1. Ta2WMo2 (space group Fmmm), +1.5% biaxial strain in the (001) plane: DFT-PBE density of states N(E) averaged over approximately E_F ± 0.2 eV 0.552 states/eV per atom
2. CdMg3S3Te (space group P3m1): GLLB-SC hole effective mass m_h* harmonically averaged over directions 0.521 m_0
3. SnPb3Se3Te (space group P4mm): DFT (LDA) (remark: doubtful) volume per atom 28.8 Å³ per atom
4. GeSi2N4 (space group P21/m), -1% biaxial strain in the (001) plane: DFT-PBE calculated minimum direct band gap 3.764 eV